{"compound": "HfRuFeGe", "space_group": "F-43m", "method": "RPA@r²SCAN", "formation energy [eV atom⁻¹]": -0.48}
{"compound": "Y₄InS₃", "space_group": "I4/mmm", "method": "DFT (r2SCAN)", "formation energy [eV atom⁻¹]": -1.83}